| formula | space group | system | method | computed energy gap [eV] | experimental value |
|---|---|---|---|---|---|
| Ga8P7Sb | I-42m | +1.6% biaxial strain in the (001) plane | r2SCANh | 1.84 | - |
| SnGa$_{4}$S$_{7}$ | Pc | (001)-plane biaxial strain: -2% | HSE06 hybrid DFT | 3.43 | unstrained SnGa4S7 (monoclinic, Pc): band gap = 3.1 eV |